Computed values

Within r²SCAN, the (100) surface of FeIr2 [No. 12] (9.3 Å thick layer) (remark: not the ground state) is found to have a near-Fermi-level density of states (DOS, window half-width ≈ 0.2 eV) of 0.989 states/eV per atom, a spin polarization around the Fermi energy of -2.08 % and a maximum site-projected spin moment of 3.205 Bohr magnetons. Within HSE06, the (100) surface of SrPt2GaGe [No. 129] (6.5 Å thick layer) is found to have a work function Φ of 3.7 eV. Within HSE06, ScAuAg [P4/nmm] is found to have a near-Fermi-level density of states (DOS, window half-width ≈ 0.2 eV) of 0.256 states/eV per atom. Within LDA, a neutral Pt-on-Ir antisite in BaIrPtGa2 [P4/nmm] (30-atom cell, from the pure elements) (remark: doubtful: it includes the strain energy of another functional's geometry) is found to have an energy of formation of -0.9 eV. Within PBEsol, KLiCd3O4 [No. 8] (remark: doubtful) is found to have a mean electronic dielectric constant ε∞ of 5.244 and a long-wavelength refractive index n∞ averaged over polarisation directions of 2.290. The (110) surface of VMn2As [No. 225] (12.0 Å thick layer) was studied in PBEsol (remark: doubtful), where its surface energy σ equals 2.2 J/m². A neutral In-on-Te antisite in Y10In3Te3 [P-62m] (32-atom cell, from the pure elements) was studied in PBEsol, where its energy of formation equals 1.6 eV. Within PBEsol, the (11-20) surface of Fe2CoNi4 [No. 160] (4.9 Å thick layer) is found to have a computed VBM–CBM gap of 0.0 eV.